DFT results

a learned potential, which relaxed it where DFT didn't predicts that Mg3BeAl3Si2 [P-62m] has a volume, as a learned potential alone relaxes it of 16.61 Å³ per atom, a formation energy, as a learned potential alone relaxes it of -0.043 eV per atom and an energy above rivals, as a learned potential alone relaxes it of 59 meV per atom. a learned potential, which relaxed it where DFT didn't gives the Mg-Ir-Ga compound MgIrGa2 [Fm-3m, #225] a volume, as a learned potential alone relaxes it of 14.88 Å³ per atom, a formation energy, as a learned potential alone relaxes it of -0.309 eV per atom and an energy above rivals, as a learned potential alone relaxes it of 225 meV per atom. a learned potential, which relaxed it where DFT didn't predicts that WRuP2 [P63/mmc] has a volume, as a learned potential alone relaxes it of 14.16 Å³ per atom, a formation energy, as a learned potential alone relaxes it of -0.390 eV per atom and an energy above rivals, as a learned potential alone relaxes it of 121 meV per atom. a learned potential, which relaxed it where DFT didn't gives La2YPd2 [P4/mbm] a volume, as a learned potential alone relaxes it of 25.94 Å³ per atom, a formation energy, as a learned potential alone relaxes it of -0.674 eV per atom and an energy above rivals, as a learned potential alone relaxes it of 41 meV per atom. a learned potential, which relaxed it where DFT didn't gives lanthanum rhodium germanide (LaRh4Ge12) [Im-3, #204] a volume, as a learned potential alone relaxes it of 18.40 Å³ per atom, a formation energy, as a learned potential alone relaxes it of -0.283 eV per atom and an energy above rivals, as a learned potential alone relaxes it of 163 meV per atom. a learned potential, which relaxed it where DFT didn't predicts that the Li-Ca-Cu-Al compound Li6CaCuAl [P3m1, #156] has a volume, as a learned potential alone relaxes it of 19.60 Å³ per atom, a formation energy, as a learned potential alone relaxes it of -0.028 eV per atom and an energy above rivals, as a learned potential alone relaxes it of 59 meV per atom. a learned potential, which relaxed it where DFT didn't gives the Lu-Rh-Be compound LuRh2Be3 [P6/mmm, #191] a volume, as a learned potential alone relaxes it of 13.15 Å³ per atom, a formation energy, as a learned potential alone relaxes it of -0.558 eV per atom and an energy above rivals, as a learned potential alone relaxes it of 95 meV per atom. a learned potential, which relaxed it where DFT didn't gives K2CoP [Cmcm] a volume, as a learned potential alone relaxes it of 25.61 Å³ per atom, a formation energy, as a learned potential alone relaxes it of -0.217 eV per atom and an energy above rivals, as a learned potential alone relaxes it of 150 meV per atom. a learned potential, which relaxed it where DFT didn't predicts that magnesium palladium zinc germanide (MgPdZnGe) [F-43m, #216] has a volume, as a learned potential alone relaxes it of 15.61 Å³ per atom, a formation energy, as a learned potential alone relaxes it of -0.254 eV per atom and an energy above rivals, as a learned potential alone relaxes it of 201 meV per atom. a learned potential, which relaxed it where DFT didn't predicts that Cr2CP [P63/mmc, #194] has a volume, as a learned potential alone relaxes it of 10.50 Å³ per atom, a formation energy, as a learned potential alone relaxes it of -0.178 eV per atom and an energy above rivals, as a learned potential alone relaxes it of 127 meV per atom. the learned potential PET-MAD, at its own relaxed structure and not DFT's gives NaP2 [P21/m] a volume, as a learned potential alone relaxes it of 24.08 Å³ per atom, a formation energy, as a learned potential alone relaxes it of -0.351 eV per atom and an energy above rivals, as a learned potential alone relaxes it of 61 meV per atom. the learned potential PET-MAD, at its own relaxed structure and not DFT's predicts that RhS [P63/mmc] has a volume, as a learned potential alone relaxes it of 14.69 Å³ per atom, a formation energy, as a learned potential alone relaxes it of -0.383 eV per atom and an energy above rivals, as a learned potential alone relaxes it of 190 meV per atom. a learned potential, which relaxed it where DFT didn't gives hafnium antimonide (Hf4Sb3) [I-43d, #220] a volume, as a learned potential alone relaxes it of 21.99 Å³ per atom, a formation energy, as a learned potential alone relaxes it of -0.610 eV per atom and an energy above rivals, as a learned potential alone relaxes it of 55 meV per atom. the learned potential PET-MAD, at its own relaxed structure and not DFT's gives the Ba-Au compound BaAu4 [I4/mmm, #139] a volume, as a learned potential alone relaxes it of 24.52 Å³ per atom, a formation energy, as a learned potential alone relaxes it of -0.471 eV per atom and an energy above rivals, as a learned potential alone relaxes it of 73 meV per atom. a learned potential, which relaxed it where DFT didn't predicts that lead palladium telluride (PbPdTe) [P213, #198] has a volume, as a learned potential alone relaxes it of 23.98 Å³ per atom, a formation energy, as a learned potential alone relaxes it of -0.370 eV per atom and an energy above rivals, as a learned potential alone relaxes it of 7 meV per atom. a learned potential, which relaxed it where DFT didn't predicts that CdVSbO6 [P312] has a volume, as a learned potential alone relaxes it of 11.86 Å³ per atom, a formation energy, as a learned potential alone relaxes it of -1.807 eV per atom and an energy above rivals, as a learned potential alone relaxes it of 106 meV per atom.